Computed values

Calculations on In3AlGaN5 [Cm] with GFN1-xTB (tight binding) yield a G_VRH of 37.32 GPa, a Hill Young's modulus E_H of 97.48 GPa, a highest phonon frequency at q = 0 for the cell used in the calculation of 492.1 cm⁻¹, a Poisson's ratio ν_H in the Hill approximation of 0.306, an empirically estimated Vickers hardness of 5.636 GPa and a longitudinal acoustic velocity (polycrystalline average) of 4.893 km s⁻¹.